Simulation summary

Calculations on a (100)-oriented surface of Al8 Cu4 Tb1 in I4/mmm, #139 (outermost layer TbAl₄, subsurface Al and, on the other side, outermost layer Al, subsurface Al and 4 Cu) with DFT-r2SCAN yield a mean surface energy γ of 1.11 J/m² and a mean direction-averaged surface stress (tensile positive) of 2.4 N/m.